DFT results

- Ca5Cu2Zn (I4/mcm): DFT-r2SCAN ⟨q_Bader⟩(Ca) 1.22 e, ⟨q_Bader⟩(Cu) -1.73 e, ⟨q_Bader⟩(Zn) -2.63 e
- Zr4GeC2 (Cmcm): DFT-r2SCAN ⟨q_Bader⟩(Zr) 1.54 e, ⟨q_Bader⟩(Ge) -1.81 e, ⟨q_Bader⟩(C) -2.18 e
- CoIr6B3 (P21/m): DFT-r2SCAN ⟨q_Bader⟩(Co) 0.48 e, ⟨q_Bader⟩(Ir) -0.25 e, ⟨q_Bader⟩(B) 0.35 e
- C12H22N4O10 (P-1): r²SCAN+rVV10 ⟨q_Bader⟩(C) 0.79 e, ⟨q_Bader⟩(H) 0.39 e, ⟨q_Bader⟩(O) -1.26 e, ⟨q_Bader⟩(N) -1.37 e
- Ce2Ni2In (P4/mbm): DFT-r2SCAN ⟨q_Bader⟩(Ce) 1.22 e, ⟨q_Bader⟩(Ni) -0.96 e, ⟨q_Bader⟩(In) -0.52 e
- Ni2RhCu2 (C2/m): DFT-r2SCAN ⟨q_Bader⟩(Ni) 0.07 e, ⟨q_Bader⟩(Rh) -0.33 e, ⟨q_Bader⟩(Cu) 0.09 e
- Rb5SbS4Br2 (Amm2): r²SCAN+rVV10 ⟨q_Bader⟩(Rb) 0.83 e, ⟨q_Bader⟩(Sb) 1.68 e, ⟨q_Bader⟩(S) -1.04 e, ⟨q_Bader⟩(Br) -0.84 e
- Mg2Ga8Al (P4/mmm): DFT-r2SCAN ⟨q_Bader⟩(Mg) 1.58 e, ⟨q_Bader⟩(Ga) -0.53 e, ⟨q_Bader⟩(Al) 1.06 e
- Ir8Cu (I4/mmm): DFT-r2SCAN ⟨q_Bader⟩(Ir) -0.05 e, ⟨q_Bader⟩(Cu) 0.37 e
- CuInZrTe2Se (Cmcm): r²SCAN+rVV10 ⟨q_Bader⟩(Cu) 0.21 e, ⟨q_Bader⟩(In) 0.66 e, ⟨q_Bader⟩(Zr) 1.81 e, ⟨q_Bader⟩(Te) -0.84 e, ⟨q_Bader⟩(Se) -1.01 e
- C6H14ClGdN10O7 (P-1): r²SCAN+rVV10 ⟨q_Bader⟩(Gd) 2.31 e, ⟨q_Bader⟩(C) 1.25 e, ⟨q_Bader⟩(O) -1.27 e, ⟨q_Bader⟩(N) -0.63 e, ⟨q_Bader⟩(H) 0.44 e, ⟨q_Bader⟩(Cl) -0.76 e
- Cs3Ce3ThSe8 (R-3m): r²SCAN+rVV10 ⟨q_Bader⟩(Cs) 0.79 e, ⟨q_Bader⟩(Ce) 1.82 e, ⟨q_Bader⟩(Th) 2.24 e, ⟨q_Bader⟩(Se) -1.26 e
- Cs5CoO2Te (P4/mmm): r²SCAN+rVV10 ⟨q_Bader⟩(Cs) 0.74 e, ⟨q_Bader⟩(Co) 0.35 e, ⟨q_Bader⟩(O) -1.31 e, ⟨q_Bader⟩(Te) -1.44 e
- Na3Hg2RhO6 (C2/m): DFT-r2SCAN ⟨q_Bader⟩(Na) 0.87 e, ⟨q_Bader⟩(Hg) 0.94 e, ⟨q_Bader⟩(Rh) 1.78 e, ⟨q_Bader⟩(O) -1.05 e
- C10H16O2 (P21): r²SCAN+rVV10 ⟨q_Bader⟩(C) 0.14 e, ⟨q_Bader⟩(H) 0.05 e, ⟨q_Bader⟩(O) -1.14 e
- gadolinium orthogallate (GdGaO3) (Pnma): DFT-r2SCAN ⟨q_Bader⟩(Gd) 2.17 e, ⟨q_Bader⟩(Ga) 1.99 e, ⟨q_Bader⟩(O) -1.39 e
- Zr5Ni4Al (P4/m): DFT-r2SCAN ⟨q_Bader⟩(Zr) 1.30 e, ⟨q_Bader⟩(Ni) -1.57 e, ⟨q_Bader⟩(Al) -0.20 e
- AsO2 (Pc): r²SCAN+rVV10 ⟨q_Bader⟩(As) 2.39 e, ⟨q_Bader⟩(O) -1.19 e
- Nb4AuC2Se (P-6m2): DFT-r2SCAN ⟨q_Bader⟩(Nb) 1.50 e, ⟨q_Bader⟩(Au) -1.11 e, ⟨q_Bader⟩(C) -1.90 e, ⟨q_Bader⟩(Se) -1.10 e
- LaRhAs2 (Cmcm): DFT-r2SCAN ⟨q_Bader⟩(La) 1.62 e, ⟨q_Bader⟩(Rh) -0.51 e, ⟨q_Bader⟩(As) -0.55 e
- Ta4ZnSiC2 (P-6m2): DFT-r2SCAN ⟨q_Bader⟩(Ta) 1.42 e, ⟨q_Bader⟩(Zn) -0.65 e, ⟨q_Bader⟩(Si) -0.99 e, ⟨q_Bader⟩(C) -2.02 e
- C18H11F5 (P-1): r²SCAN+rVV10 ⟨q_Bader⟩(C) 0.15 e, ⟨q_Bader⟩(H) 0.05 e, ⟨q_Bader⟩(F) -0.67 e
- HfTi2Ni3PdAs4 (Pm): DFT-r2SCAN ⟨q_Bader⟩(Hf) 1.71 e, ⟨q_Bader⟩(Ti) 1.43 e, ⟨q_Bader⟩(Ni) -0.15 e, ⟨q_Bader⟩(Pd) -0.60 e, ⟨q_Bader⟩(As) -0.88 e
- ZnIn2Se2S2 (C2): r²SCAN+rVV10 ⟨q_Bader⟩(Zn) 0.88 e, ⟨q_Bader⟩(In) 1.22 e, ⟨q_Bader⟩(Se) -0.75 e, ⟨q_Bader⟩(S) -0.91 e
- Sc2Mg2Cu3 (R-3m): DFT-r2SCAN ⟨q_Bader⟩(Sc) 1.48 e, ⟨q_Bader⟩(Mg) 1.38 e, ⟨q_Bader⟩(Cu) -1.91 e
- BaAsO3 (P1): DFT-r2SCAN ⟨q_Bader⟩(Ba) 1.66 e, ⟨q_Bader⟩(As) 2.22 e, ⟨q_Bader⟩(O) -1.29 e
- NaBr·2H2O (P21/c): r²SCAN+rVV10 ⟨q_Bader⟩(Na) 0.89 e, ⟨q_Bader⟩(O) -1.25 e, ⟨q_Bader⟩(H) 0.59 e, ⟨q_Bader⟩(Br) -0.76 e
- PaPuO4 (R-3m): r²SCAN+U ⟨q_Bader⟩(Pa) 2.96 e, ⟨q_Bader⟩(Pu) 2.18 e, ⟨q_Bader⟩(O) -1.28 e
- MnRh4Zn5 (C2/m): DFT-r2SCAN ⟨q_Bader⟩(Mn) 0.78 e, ⟨q_Bader⟩(Rh) -0.62 e, ⟨q_Bader⟩(Zn) 0.34 e
- CsZn4As3 (P4/mmm): DFT-r2SCAN ⟨q_Bader⟩(Cs) 0.77 e, ⟨q_Bader⟩(Zn) 0.57 e, ⟨q_Bader⟩(As) -1.02 e
- Ra2OI2 (Ibam): r²SCAN+rVV10 ⟨q_Bader⟩(Ra) 1.54 e, ⟨q_Bader⟩(O) -1.48 e, ⟨q_Bader⟩(I) -0.80 e
- Ca2ScRh5B2 (P4/mbm): DFT-r2SCAN ⟨q_Bader⟩(Ca) 1.32 e, ⟨q_Bader⟩(Sc) 1.53 e, ⟨q_Bader⟩(Rh) -0.81 e, ⟨q_Bader⟩(B) -0.06 e